Ba3B6Ge2O16 (P-1), +2% biaxial strain in the (001) plane
functional: PBEsol
longest distance from O to its first shell of neighbours: 1.523 Å
strain normal to the (001) plane: -1.000 %

CuInO$_2$ (copper indium oxide) (P4mm), pressurized to 4 GPa
functional: PBE
remark: doubtful
longest distance from O to its first shell of neighbours: 2.330 Å

beta-Ga2O3 (C2/m), +1% uniaxial strain along [010]
functional: PBEsol
longest distance from O to its first shell of neighbours: 2.092 Å
mean transverse strain: -0.280 %

Ta$_3$VO$_{10}$ (Pm), -3% [010] uniaxial strain
functional: PBE
longest distance from O to its first shell of neighbours: 2.259 Å
mean transverse strain: 0.953 %

Hf$_3$ZrO$_8$ (Amm2)
functional: PBE
longest distance from O to its first shell of neighbours: 2.082 Å

GeSi$_2$O$_6$ (C2), +2% isotropic strain within the (001) plane
functional: PBEsol
longest distance from O to its first shell of neighbours: 1.743 Å
strain normal to the (001) plane: -0.658 %

WTiO4 (Cmmm), +1.2% uniaxial strain along [100]
functional: PBE
longest distance from O to its first shell of neighbours: 2.032 Å
mean transverse strain: -0.234 %

alpha-Hg2MoO4 (C2/c), +0.8% uniaxial strain along [001]
functional: r²SCAN+rVV10
longest distance from O to its first shell of neighbours: 1.899 Å
mean transverse strain: -0.292 %

monoclinic HfO2 (P21/c), at 6 GPa
functional: PBEsol
longest distance from O to its first shell of neighbours: 2.186 Å
change in volume: -3.342 %

PbSrHfSnO$_6$ (Pmmm), pressurized to 3 GPa
functional: PBE
longest distance from O to its first shell of neighbours: 2.065 Å
change in volume: -1.855 %

Pb$_2$SbVO$_6$ (Amm2), +2% [010] uniaxial strain
functional: PBEsol
longest distance from O to its first shell of neighbours: 2.117 Å
mean transverse strain: -0.462 %

SnWO5 (Pm), at 12 GPa
functional: PBE
longest distance from O to its first shell of neighbours: 2.150 Å
change in volume: -10.28 %

BaSrTa$_2$O$_6$ (Amm2), +2.4% [100] uniaxial strain
functional: PBE
longest distance from O to its first shell of neighbours: 2.110 Å
mean transverse strain: -0.730 %

α-CdSO4 (Pmn21), -3% uniaxial strain along [001]
functional: PBE
longest distance from O to its first shell of neighbours: 1.502 Å
mean transverse strain: 0.642 %

CdZn5O6 (Cm), +2% uniaxial strain along [100]
functional: PBE
longest distance from O to its first shell of neighbours: 2.215 Å
mean transverse strain: -0.720 %

Mg2Zn3O5 (Imm2)
functional: PBEsol
longest distance from O to its first shell of neighbours: 1.982 Å

CdZnO$_2$ (Cm), -3% isotropic strain within the (001) plane
functional: r2SCAN
longest distance from O to its first shell of neighbours: 2.218 Å
strain normal to the (001) plane: 3.703 %

BaSiO$_3$ (barium metasilicate) (Amm2), +1% isotropic strain within the (001) plane
functional: PBEsol
longest distance from O to its first shell of neighbours: 1.771 Å
strain normal to the (001) plane: -0.629 %

TaVMoO$_8$ (Cm), pressurized to 7.5 GPa
functional: r2SCAN
longest distance from O to its first shell of neighbours: 2.099 Å
change in volume: -4.285 %

Nb$_2$O$_5$ (niobium pentoxide) (Pmmn), +1.5% isotropic strain within the (010) plane
functional: r2SCAN
longest distance from O to its first shell of neighbours: 2.179 Å
strain normal to the (010) plane: -1.197 %

Hf$_3$SiO$_8$ (C2/m), +2% isotropic strain within the (010) plane
functional: PBE
longest distance from O to its first shell of neighbours: 2.104 Å
strain normal to the (010) plane: -1.098 %

MgFeO2 (Pmmm), +1% biaxial strain in the (001) plane
functional: PBE
longest distance from O to its first shell of neighbours: 2.167 Å
strain normal to the (001) plane: -0.871 %

W$_2$TeO$_9$ (Cmmm), pressurized to 10 GPa
functional: PBE
longest distance from O to its first shell of neighbours: 1.895 Å
change in volume: -5.324 %

Nb$_3$WO$_8$ (C2/m), -1.5% [010] uniaxial strain
functional: PBEsol
longest distance from O to its first shell of neighbours: 2.075 Å
mean transverse strain: 0.408 %

GeSiN$_2$O (Cc), -1.5% isotropic strain within the (001) plane
functional: PBE
longest distance from O to its first shell of neighbours: 1.773 Å
strain normal to the (001) plane: 0.301 %

La$_3$Y$_3$TaNbO$_{14}$ (P1), +0.8% isotropic strain within the (001) plane
functional: PBEsol
longest distance from O to its first shell of neighbours: 2.456 Å
strain normal to the (001) plane: -0.450 %

HfZr$_2$TiO$_8$ (Cm), +1.5% [100] uniaxial strain
functional: PBE
longest distance from O to its first shell of neighbours: 2.265 Å
mean transverse strain: -0.546 %

VP$_2$O$_7$ (P2$_1$/c), -0.8% isotropic strain within the (001) plane
functional: PBEsol
longest distance from O to its first shell of neighbours: 1.605 Å
strain normal to the (001) plane: 0.069 %

Pb2SbNbO6 (Amm2), -1% biaxial strain in the (010) plane
functional: PBE
longest distance from O to its first shell of neighbours: 2.001 Å

MgCoGeO$_4$ (Imma), -0.5% isotropic strain within the (010) plane
functional: PBEsol
longest distance from O to its first shell of neighbours: 2.073 Å
strain normal to the (010) plane: 0.460 %

Zn$_2$CdO$_3$ (Cmc2$_1$), +2% isotropic strain within the (001) plane
functional: PBE
longest distance from O to its first shell of neighbours: 2.279 Å
strain normal to the (001) plane: -2.334 %

IrPtO$_4$ (Cmmm), -2% [100] uniaxial strain
functional: PBE
longest distance from O to its first shell of neighbours: 2.045 Å
mean transverse strain: 0.363 %